Computed values

[r2SCAN-D4//ωB97X-D3(BJ)] gas-phase DEA reaction GeCl(OH) + e⁻ → Ge(OH)⁻ + Cl (remark: not checked against measurements): thermochemical threshold energy at 0 K = 3.59 eV
[transition-state theory on CCSD(T)//PBE0-D3(BJ)] gas-phase reaction PdCp(allyl) + H2O → Pd(allyl)(OH) + CpH (remark: not checked against measurements; the saddle lies below the separated products; the barrier from the reactants' complex may be much higher): log10 of the rate per molecule in s⁻¹ under 100 Pa of the co-reactant (200 °C) = -6.9, log10 of the rate per molecule in s⁻¹ under 100 Pa of the co-reactant (300 °C) = -5.2, log10 of the rate per molecule in s⁻¹ under 100 Pa of the co-reactant (400 °C) = -4.1
[r2SCAN+rVV10] amorphous phosphosilicate with a 1:8 phosphorus-to-silicon atom ratio (represented by Si32P4O74), reaction Si-O + HF → Si-F + H-O of one molecule with one Si-O bond, one bond selected for low ETS, r = 1.62 Å, CN(attacked Si) = 4 O, CN(leaving O) = 2 Si, θ(Si–O–Si) = 132° (remark: this method missed its lab check on reaction energies; the glass is a bond-switching model): reaction energy (from the free gas and the empty glass, negative if favourable) = -0.64 eV
[B2GP-PLYP-D3(BJ)//ωB97X-D3(BJ)] gas-phase dissociative ionization e⁻ + Ti(NMe2)(OH)3 → Ti(OH)3 + NMe2⁺ + 2 e⁻ (remark: not checked against measurements; a ground state's spin is unsure; the ion is taken intact, though it has a lower isomer): thermochemical threshold energy at 0 K = 11.95 eV